Crystal; Case; Theory; Y 4d AO contribution to the excess-electron MO (optimized anion) [%]; Y 5s AO contribution to the excess-electron MO (optimized anion) [%]; C 2p AO contribution to the excess-electron MO (optimized anion) [%]; Share of the attached electron's orbital in the relaxed anion not accounted for by the isolated atoms' occupied shells [%]; Root-mean-square orbital radius r_rms of the excess electron (relaxed anion) [Å]
gaseous YCp2Br; name: bromobis(cyclopentadienyl)yttrium; ωB97M-V//ωB97X-D3(BJ); 52; 22; 13; 13; 2.3